Q: What does HSE06@PBE give for Sn2S3Se (Cm, No. 8)?
A: The computed largest energy gap near the Fermi level is 1.796 eV and the computed ε(lowest unoccupied) − ε(highest occupied) is 1.796 eV.

Q: What does r2SCAN give for the Ag_Zn defect (site 4 of 4) in Mg3Zn5O8 (magnesium zinc oxide) (Cm, No. 8) (substitution level 1/10)?
A: The substitution energy E_sub is 4.2 eV.

Task: estimate the PBE result for the (100) facet of Cd4ZnTe5 (cadmium zinc telluride) (Imm2, No. 44) (thickness t = 6.9 Å).
Answer: mean NN distance 2.744 Å, geometric slab thickness excluding atomic radii 5.053 Å and smallest interatomic separation 2.609 Å

Q: What does PET-OMat-S (machine-learned potential) give for the Ga_Sn defect (site 5 of 5) in Si6GeSn5 (P3m1, No. 156) (substitution level 1/15)?
A: The substitution energy E_sub is -0.1 eV.

Q: What does PBE give for Al6SbAs5(10-10) (P31m, No. 157) (thickness t = 6.1 Å) (remark: doubtful: it includes the strain energy of another functional's geometry)?
A: The γ_surf is 0.7 J/m^2.

Task: estimate the PBE result for a (100) film of NiSi (nickel silicide) (thickness ≈ 8 Å, Ge substituted for the outermost Si).
Answer: electronic DOS in a window of about ±0.2 eV centered on the Fermi energy 0.562 states/eV per atom

Task: estimate the PBE result for intermetallic NiFe(100) (C2/m, No. 12) (thickness t = 16.4 Å).
Answer: γ_surf 2.0 J/m^2

Q: What does HSE06@PBE give for Mg2Be4P3N (Cm)?
A: The computed band gap is 1.3 eV.

Q: What does r2SCAN give for the O_i^0 defect in KFeF3 (potassium iron fluoride) (I4/mcm, No. 140) (30-atom supercell, elemental reference states) (remark: doubtful: it includes the strain energy of another functional's geometry)?
A: The formation energy is -2.8 eV.

Q: What does PBE+D4 give for GaAlNP(11-20) (R3m, No. 160) (thickness t = 5.2 Å)?
A: The electronic DOS in a window of about ±0.2 eV centered on the Fermi energy is 0.371 states/eV per atom.

Task: estimate the PBE result for the V_Mg^0 defect in chalcopyrite MgGeP2 (32-atom supercell, elemental reference states).
Answer: formation energy 3.7 eV

Task: estimate the PBE0@PBE result for HfZrS4 (hafnium zirconium sulfide) (C2/m, No. 12).
Answer: computed smallest direct gap 2.328 eV

Task: estimate the r2SCAN result for In2ScAlO6 (indium scandium aluminum oxide) (R3, No. 146) (remark: doubtful).
Answer: directional harmonic mean hole mass ⟨1/mh*⟩⁻¹ 2.702 m₀

Q: What does PBE give for KRbY2Cd2As4 (Cm, No. 8) (remark: doubtful: it includes the strain energy of another functional's geometry)?
A: The excess enthalpy over a mechanical mixture of Cmc21 RbYCdAs2 and Cmc21 KYCdAs2 is 0.675 meV atom⁻¹.

Q: What does SCAN give for the V_Mg^0 defect in cubic Mg2Sn (24-atom host supercell)?
A: The electronic DOS in a window of about ±0.4 eV centered on the Fermi energy is 0.235 states/eV per atom.

Q: What does PBEsol give for the (101) facet of HfWO4 (hafnium tungsten oxide) (P4/mmm, No. 123) (thickness t = 11.4 Å)?
A: The computed band gap is 0.0 eV.

Task: estimate the r2SCAN result for In substituting for Si in beta-Si3N4 (P63/m) (1 in 12) (remark: doubtful: the moment doesn't fit the electron count, so bands are partly filled on this k-mesh).
Answer: total spin magnetic moment of the cell 0.722 μ_B and maximum spin magnetic moment on a single atom 0.166 μ_B

Task: estimate the PBEsol result for the (110) facet of Mo6C5 (molybdenum carbide) (C2/m, No. 12) (thickness t = 8.8 Å).
Answer: mean NN distance 2.004 Å, geometric slab thickness excluding atomic radii 7.422 Å and smallest interatomic separation 1.943 Å

Task: estimate the PET-OMat-S+D3(BJ) (machine-learned potential) result for Sb4Se3S3 (P2/m, No. 10).
Answer: VRH shear modulus G 17.65 GPa, VRH-averaged elastic modulus E 45.48 GPa, maximum zone-centre vibrational frequency of the computational cell 264.2 cm^-1 and ν (Hill average) 0.288

Task: estimate the PBEsol result for intermetallic PtNi3(100) (C2/m, No. 12) (thickness t = 8.5 Å).
Answer: work function Φ 5.3 eV

Task: estimate the PBEsol result for the (001) surface of Ga2Al2GeO8 (C2/m) (7.6 Å film).
Answer: mean NN distance 1.819 Å, geometric slab thickness excluding atomic radii 6.912 Å and smallest interatomic separation 1.746 Å

Q: What does PBEsol give for the Ag_Li defect (next to 8 Li) in intermetallic Li3In (Fm-3m, No. 225) (substitution level 1/24)?
A: The electronic DOS in a window of about ±0.4 eV centered on the Fermi energy is 0.382 states/eV per atom.

Q: What does PBE give for the Te_Mo^0 defect in HfMoSe3Te (P3m1, No. 156) (24-atom host supercell)?
A: The electronic DOS in a window of about ±0.4 eV centered on the Fermi energy is 0.551 states/eV per atom.

Task: estimate the PBE+D3 result for Pb substituting for Ga in InGaZnO4 (R3m) (1 in 4) (remark: doubtful: it includes the strain energy of another functional's geometry).
Answer: substitution energy E_sub 3.9 eV